Computed values

formula, space group, theory, calculated direct band gap [eV]
Al5P4As, I-4m2, DD-r2SCANH, 2.656
AuIn₃As₂Te₂, P4̄m2, HISS, 0.231